TASK run on a stack of amorphous Al2O3 on amorphous InGaZnO4, interface 2 (remark: one small model of the interface; the same calculation in HSE06 missed its lab check) finished: valence band offset (VBM of amorphous InGaZnO4 less that of amorphous Al2O3) = -0.03 eV, conduction band offset (CBM of amorphous Al2O3 less that of amorphous InGaZnO4) = 3.68 eV
B2GP-PLYP-D3(BJ)//ωB97X-D3(BJ) run on gas-phase dissociative electron attachment e⁻ + WOCl4(NHMe2) → WOCl4⁻ + HNMe2 (remark: not checked against measurements) finished: thermochemical threshold energy at 0 K = -2.34 eV
r²SCAN-D4//PBE0-D3(BJ) run on gas-phase reaction Si(NEtMe)(OMe)3 → SiH(OMe)3 + MeN=CHMe (remark: not checked against measurements) finished: activation enthalpy at 298 K (one step) = 283.6 kJ/mol
r²SCAN+rVV10 run on Mo(C6H6)* on a-Al2O3 (7.2 OH/nm², formed via Mo(C6H6)2 → Mo(C6H6)* + C6H6), H2 adsorbed, 1.11 nm² surface unit cell (remark: one patch of a glass that a learned potential made; the precursor's own reaction is doubtful; the slab has a lower form) finished: shortest distance from the molecule's H to the surface's Mo = 1.85 Å, elongation of the molecule's most stretched H-H bond on adsorption = 14 %, net Bader charge of the adsorbed molecule = -0.12 e
transition-state theory on rev-vdW-DF2//r²SCAN+rVV10 run on a-HfO2 (6.7 OH/nm²), reaction CH3S* + H* → MeSH at a full inhibitor layer of methanethiol (bound by MeSH + OH* → CH3S* + H2O; 3.3 per nm²), 1.19 nm² surface unit cell (remark: r2SCAN+rVV10 missed its lab check on layers' densities and losses; one patch of a glass that a learned potential made; with estimated vibrations) finished: Arrhenius activation energy of desorption of the gaseous product (250 °C) = 1.17 eV, log10 of the rate constant of desorption of the gaseous product in s⁻¹ (250 °C) = 5.7
RPBE ΔSCF on r²SCAN+rVV10 geometries run on Mo(110) (clean surface), O atom (bonded to N, and to 2 Mo of the surface) of intact adsorbed NO, adsorbate coverage of 0.89 per nm² (remark: not checked against measurements) finished: core-level O 1s binding-energy shift (relative to O bonded to 2 H in gaseous H2O, after adding the adsorbate-free surface's work function) = -4.08 eV
transition-state theory on RPBE//r²SCAN+rVV10 run on otherwise H-covered Si(001)-2×1 with unrebonded SB steps, reaction GeH4(g) → GeH3* + H* (dissociative adsorption) at two neighbouring atoms of a step's edge (bare Si and bare Si), 4.73 nm² cell (remark: r2SCAN+rVV10 missed its lab check on barriers; a spin crossing wasn't calculated) finished: log10 of the rate of crossing the barrier in s⁻¹ (from the gas at 1 Torr, per free site, 400 °C) = -0.3, log10 of the rate of crossing the barrier in s⁻¹ (from the gas at 1 Torr, per free site, 600 °C) = 0.4, log10 of the rate of crossing the barrier in s⁻¹ (from the gas at 1 Torr, per free site, 800 °C) = 0.9, log10 of the rate of crossing the barrier in s⁻¹ (from the gas at 1 Torr, per free site, 1000 °C) = 1.3
r²SCAN+rVV10 run on polar orthorhombic (Pca21) Hf0.5Zr0.5O2 with Ce on 6.25% of the cation sites, (001) film at +1% biaxial strain, one quasi-random Hf15Zr15Ce2O64 cell finished: effective coordination number of O = 3.4, mean bond length of O = 2.152 Å
rev-vdW-DF2 run on Al(CH3)3Cl* → Al(CH3)2Cl* + CH3* on Cu(111) finished: Al-C distance in the transition state (breaking bond) = 3.31 Å, magnitude of the transition state's imaginary frequency (rigid slab) = 34 cm-1, net Bader charge on the adsorbate in the transition state = -0.37 e, zero-point correction to the forward barrier = 0.02 eV
PBEsol at r²SCAN's lattice run on cuprite red copper oxide, Na–H complex (Na_Cu–H_i), charge 0, C1 but nearly Cs symmetry, local vibrational mode: the highest of 3 finished: harmonic wavenumber = 1151 cm-1
transition-state theory on ωB97M-V//r²SCAN+rVV10 run on a-SiO2 (4.1 OH/nm²), tricarbonyl(2,3-dimethylbutadiene)ruthenium adsorbed on a full inhibitor layer of (dimethylamino)trimethylsilane (bound by SiMe3(NMe2) + H* → SiC3H9* + C2H7N; 2.8 per nm²), less one molecule per cell,, 1.45 nm² surface unit cell (remark: not checked against measurements; one patch of a glass that a learned potential made; the slab has a lower form; with estimated vibrations) finished: log10 of the rate constant of molecular desorption in s⁻¹ (150 °C) = 11.2, log10 of the rate constant of molecular desorption in s⁻¹ (250 °C) = 12.6
B2GP-PLYP-D3(BJ)//ωB97X-D3(BJ) run on gaseous Au(CNMe), name: (methyl isocyanide)gold (remark: not checked against measurements) finished: vertical ionization energy = 6.42 eV, adiabatic ionization energy = 6.32 eV, adiabatic electron affinity (the anion is in loosely held pieces) = 1.72 eV, anion vertical detachment energy (the anion is in loosely held pieces) = 2.67 eV